Formula  Symmetry  System  Theory  Remark  Result
hexafluoroacetylacetone (enol) adsorbed on bare Pt(111)  -  coverage 0.94 per nm², intact  r²SCAN+rVV10  -  adsorption-induced deformation energy of the surface 0.39 eV; ΔE_def of the adsorbate 1.97 eV; E_int between the deformed adsorbate and surface -4.02 eV; adsorption energy contribution from nonlocal vdW correlation -0.88 eV
reaction MoH2Cp2* + O* → MoH2(cyclo[CCHCHCHCH])(Cp)* + OH* on Mo(321) precovered with 10.8 O per nm²  -  1.67 nm² cell  harmonic transition-state theory on r²SCAN+rVV10//rev-vdW-DF2  the same calculation in rev-vdW-DF2 missed its lab check on clean surfaces' barriers; an adsorbate's ring lies on the surface, and has nearly left its metal; an adsorbed state may be short-lived; it may split as it lands; the barrier may be far too high, as the path may not begin at the reactant's lowest pose; may be too fast, as any rise to the separated fragments isn't counted  log10 of the forward rate constant in s⁻¹ at 200 °C, per site at unit coverages -9.8; log10 of the forward rate constant in s⁻¹ at 300 °C, per site at unit coverages -5.8; log10 of the forward rate constant in s⁻¹ at 400 °C, per site at unit coverages -2.9
cubic CdTe  -  molybdenum incorporated on the cadmium sublattice  r²SCAN+rVV10 with HSE06 band edges  spin-orbit coupling matters here, and is left out; less sure for a partly filled d or f shell  (+/2+) defect level above the top of the valence band 0.55 eV; (+/2+) defect level below the bottom of the conduction band 1.02 eV
reaction SiCl* → Cl* + Si* on Si-terminated NbSi2(10-12) precovered with 3.9 N per nm²  -  1.53 nm² cell  rev-vdW-DF2  this method missed its lab check on clean surfaces' barriers; the layer has a lower arrangement that the search missed; the surface itself rearranges; the search may have missed a lower arrangement of the layer  ΔE_TS relative to the clean surface (gas-phase reference for both) -0.05 eV
the reaction cyclo[CCCHCHCHCH]* → cyclo[CCCCHCHCH]* + H* on Si-terminated tetragonal WSi2(112) precovered with 14.5 Si per nm²  -  1.24 nm² cell  harmonic transition-state theory on RPBE//rev-vdW-DF2  the surface itself rearranges; an adsorbed state may be short-lived; the barrier may be far too high, as the path may not begin at the reactant's lowest pose; the search may have missed a lower arrangement of the layer  lg(k_fwd/s⁻¹) at 200 °C -12.2; lg(k_fwd/s⁻¹) at 300 °C -7.9; lg(k_fwd/s⁻¹) at 400 °C -4.8
w-AlN  -  gallium incorporated on the aluminum sublattice neighboring a vacancy on the aluminum sublattice, charge -1, spin 1, about C1 symmetry, nucleus: N with 3 Al at 1.87 to 1.89 Å, with the most spin  PBEsol on HSE06 geometries  -  isotropic hyperfine parameter A_iso of ¹⁴N 10.3 MHz; nitrogen-14 anisotropic hyperfine parameter (A∥ − a)/2 14.4 MHz; C_Q(¹⁴N) 4.10 MHz; integrated spin magnetization in the atom's Voronoi volume 0.644 electrons
hydroxylated α-cristobalite SiO2(101) (single silanols, 4.9 OH/nm²)  -  band of the Ti-O stretch of O bonded to Hf and Ti (one mode per cell) at the reacting site after the step Hf-O-H* + Ti(OMe)4 → Hf-O-Ti(OMe)3* + MeOH (earlier: HfCl4 binds at O-H and loses Cl as HCl, then H2O replaces the grafted group's Cl with OH, releasing HCl (three times)), 1.6 nm² cell  r²SCAN+rVV10  the product may have lower forms  avg. bond length (stretching bonds) 1.786 Å; interatomic force constant along the bond axis, from the Cartesian Hessian 21.8 eV/Å²
hexagonal WC  P-6m2  bromine interstitial, Br takes a site of C and pushes that atom out, under 1 bar of Br2, if no compound forms  PBEsol on rescaled r²SCAN geometries  not checked against measurements; the small cell strains the interstitial, raising its energy  log10 of the equilibrium concentration of dissolved Br in atoms per host atom at 100 °C -144.5; log10 of the equilibrium concentration of dissolved Br in atoms per host atom at 400 °C -82.3; log10 of the equilibrium concentration of dissolved Br in atoms per host atom at 800 °C -53.4
amorphous HfO2 with 6.7 F per nm²  -  intact adsorbed acetylacetone (enol), coverage 0.84 per nm²  r²SCAN on r²SCAN+rVV10 geometries  one small patch, and a learned potential made the glass; the surface is metastable, as it has a lower form  vacuum level (VL) shift due to the adsorbate, referenced to the adsorbate-free surface -1.20 eV
amorphous Ga-Zn mixed oxide with a molar Ga-to-Zn ratio of 1:1  -  O atom (bonded to 2 Ga and 1 Zn; 3.16 Å from the defect) at an O vacancy holding two H (charge +2; as one H on metal and a hydroxyl; the missing O was bonded to 2 Ga and 1 Zn; nearest metals Ga at 1.9 Å, Ga at 1.9 Å, Ga at 3.5 Å, Zn at 3.8 Å and Ga at 3.8 Å)  r2SCAN meta-GGA  such values missed their lab check; a learned potential made the glass; includes a lasting rearrangement of the glass  nuclear quadrupole coupling constant C_Q of ¹⁷O 6.52 MHz; asymmetry η_Q of the quadrupole coupling tensor 0.43
(001) face of tetragonal SrTiO3, SrO-terminated and hydroxylated, with 3.3 OH bridging pairs of Sr and 3.3 lattice OH per nm²  -  etch step *Ti + *OH + HF(g) + HF(g) → *Ti-F + HF(g) + H2O(g) (HF turning OH into H2O, with a second HF as the proton's relay, with its F going to Ti), 1.21 nm² cell  r²SCAN+rVV10  not checked against measurements; the surface is metastable, as it has a lower form  reaction energy at infinite separation of both reactants and products -0.31 eV
β-Si3N4  -  carbon incorporated on the silicon sublattice neighboring titanium incorporated on the silicon sublattice, charge +1, spin 1/2, about C1 symmetry, nucleus: N with 3 Si at 1.73 Å, 2.8 Å from the atom with the most spin  HSE06 hybrid DFT  -  isotropic hyperfine parameter A_iso of ¹⁴N 1.50 MHz; nitrogen-14 anisotropic hyperfine parameter (A∥ − a)/2 1.18 MHz; C_Q(¹⁴N) -2.31 MHz; asymmetry of the EFG tensor 0.08; integrated spin magnetization in the atom's Voronoi volume 0.017 electrons; PAW-sphere s spin population of the atom 0.001 electrons